Simulation summary

Task: estimate the DFT-PBEsol result for a neutral vacancy on the fluorine sublattice (VF) in FMgNaO₄S (C2/c) (supercell size: 32 atoms).
Answer: total magnetic moment per cell 1 Bohr magnetons and maximum spin magnetic moment on a single atom 0.057 Bohr magnetons

Q: What does DFT-PBEsol give for a neutral vacancy on the nitrogen sublattice (VN) (next to 2 Ga and 2 In) in Ga₃InN₄ (Pmm2) (supercell size: 32 atoms) (remark: doubtful)?
A: The total magnetic moment per cell is 0.105 Bohr magnetons and the maximum spin magnetic moment on a single atom is 0.006 Bohr magnetons.

Task: estimate the AM05 result for a germanium atom occupying an antimony lattice site (GeSb) in Cl₆KMgSb (P312) (16.7% Ge doping).
Answer: total magnetic moment per cell 1 Bohr magnetons and maximum spin magnetic moment on a single atom 0.278 Bohr magnetons

Task: estimate the r2SCAN+D3(BJ) result for a neutral vacancy on the fluorine sublattice (v_F) (next to 1 Ge) in F₈Ge₂V (C2/m) (supercell size: 33 atoms).
Answer: total magnetic moment per cell 4 Bohr magnetons and maximum spin magnetic moment on a single atom 1.241 Bohr magnetons

Q: What does r2SCAN+D4 give for an antimony atom occupying a selenium lattice site (SbSe) in Se₄Sr₅Te (I4/m) (1 in every 16 substituted)?
A: The total magnetic moment per cell is 1 Bohr magnetons and the maximum spin magnetic moment on a single atom is 0.519 Bohr magnetons.

Task: estimate the DFT-r2SCAN result for a neutral vacancy on the aluminum sublattice (VAl) (site 1 of 3) in Al₃Ga₃InN₇ (R3m) (supercell size: 42 atoms) (remark: doubtful: the moment doesn't fit the electron count, so bands are partly filled on this k-mesh).
Answer: total magnetic moment per cell 2.843 Bohr magnetons and maximum spin magnetic moment on a single atom 0.610 Bohr magnetons

Task: estimate the DFT-PBEsol result for a neutral hydrogen interstitial defect (Hᵢ) in natisite-type GeNa₂O₅Ti (supercell size: 36 atoms).
Answer: total magnetic moment per cell 1 Bohr magnetons and maximum spin magnetic moment on a single atom 0.336 Bohr magnetons

Task: estimate the DFT-r2SCAN result for a nickel atom occupying a germanium lattice site (NiGe) in quartz-type GeO₂ (11.1% Ni doping).
Answer: total magnetic moment per cell 4 Bohr magnetons and maximum spin magnetic moment on a single atom 2.096 Bohr magnetons

Task: estimate the DFT-r2SCAN result for a neodymium atom occupying a lanthanum lattice site (NdLa) in rhombohedral GaLaO₃ (1 in every 6 substituted).
Answer: total magnetic moment per cell 3 Bohr magnetons and maximum spin magnetic moment on a single atom 2.677 Bohr magnetons

Q: What does r2SCAN+D3(BJ)-ATM give for a zirconium atom occupying a barium lattice site (Zr_Ba) (6-fold site) in gurimite (Ba₃O₈V₂) (8.33% Zr doping)?
A: The total magnetic moment per cell is 2 Bohr magnetons.

Task: estimate the DFT-PBEsol result for a nickel atom occupying a germanium lattice site (NiGe) in beta-Ge₃N₄ (P6₃/m) (4.17% Ni doping).
Answer: total magnetic moment per cell 3.999 Bohr magnetons and maximum spin magnetic moment on a single atom 1.709 Bohr magnetons

Task: estimate the mTASK result for a germanium atom occupying a silver lattice site (GeAg) in delafossite AgAlO₂ (R3̄m) (14.3% Ge doping).
Answer: total magnetic moment per cell 0.997 Bohr magnetons and maximum spin magnetic moment on a single atom 0.267 Bohr magnetons

Task: estimate the DFT-r2SCAN result for a rhodium atom occupying a platinum lattice site (RhPt) in H₄PtSr₂ (I4/mmm) (1 in every 5 substituted).
Answer: total magnetic moment per cell 1 Bohr magnetons

Q: What does DFT-PBEsol give for an arsenic atom occupying an oxygen lattice site (AsO) (site 3 of 4) in H₂Na₂Ni₃O₁₀P₂ (P1̄) (1 in every 20 substituted) (remark: doubtful: it relaxed to a cell whose proportions differ from the given one's by over 8%)?
A: The total magnetic moment per cell is 11 Bohr magnetons and the maximum spin magnetic moment on a single atom is 1.588 Bohr magnetons.

Q: What does DFT-r2SCAN give for a scandium atom occupying a strontium lattice site (ScSr) in MgSiSr (Pnma) (1 in every 16 substituted) (remark: doubtful)?
A: The total magnetic moment per cell is 0.500 Bohr magnetons and the maximum spin magnetic moment on a single atom is 0.128 Bohr magnetons.

Task: estimate the DFT-r2SCAN result for a tungsten atom occupying a niobium lattice site (W_Nb) in AlNbV₂ (Fm3̄m) (1 in every 8 substituted) (remark: doubtful: the moment doesn't fit the electron count, so bands are partly filled on this k-mesh).
Answer: total magnetic moment per cell 0.853 Bohr magnetons and maximum spin magnetic moment on a single atom 2.036 Bohr magnetons